Formula; Symmetry; Method; Calculated band gap [eV]
Rb4LaCe3Se8; R-3m, #166; HSE06; 3.00
C3H4LiN7O; P-1, #2; GW (G0W0 from r²SCAN); 6.67